Calculated properties

* Co diffusion along the Σ19 (331)[1-10] symmetric tilt grain boundary in fcc Cu: GGA-PBEsol (remark: the same calculation in r2SCAN missed its lab check) migration barrier of the Co_Cu–V_Cu complex in the [11̄0] direction 0.47 eV, migration barrier of the Co_Cu–V_Cu complex in the [116̄] direction 0.51 eV, barrier to cobalt migration by an interstitial or interstitialcy mechanism along [11̄0] 0.57 eV, barrier to cobalt migration by an interstitial or interstitialcy mechanism along [116̄] 0.64 eV